Calculated properties

When the gas-phase oxidative addition PtCl2(CO)2 + NH3 → PtH(NH2)Cl2(CO)2 is calculated with ωB97M-V//ωB97X-D3(BJ) (remark: this method missed its lab check on transition metals' reaction enthalpies), the reaction enthalpy at 298 K is 160.2 kJ/mol, the Gibbs energy of reaction at 100 °C and 1 bar is 212.2 kJ/mol, the Gibbs energy of reaction at 200 °C and 1 bar is 226.2 kJ/mol, the Gibbs energy of reaction at 300 °C and 1 bar is 240.1 kJ/mol and the Gibbs energy of reaction at 400 °C and 1 bar is 253.8 kJ/mol.